Compound; Symmetry; Functional; ⟨q_Bader⟩(Na) [e]; ⟨q_Bader⟩(Ce) [e]; ⟨q_Bader⟩(S) [e]
sodium cerium sulfide NaCeS2; R-3m; DFT-r2SCAN; 0.87; 1.88; -1.37